Compound  Case  Method  Remark  Result
elementary step CH<sub>3</sub>C(CH)CHC(CH)CH<sub>3</sub>* + * → CH<sub>3</sub>C(C)CHC(CH)CH<sub>3</sub>* + H* on Ru(10-15)  -  rev-vdW-DF2  not checked against measurements  reaction energy for separately adsorbed reactants and products -0.78 eV
clean Mo(110) surface  reaction Et2S2 → C2H5S* + C2H5S* (Et2S2 = diethyl disulfide), 1.12 nm² cell  rev-vdW-DF2//r2SCAN+rVV10  not checked against measurements  reaction energy with the products still adsorbed, referenced to the separated reactants -5.26 eV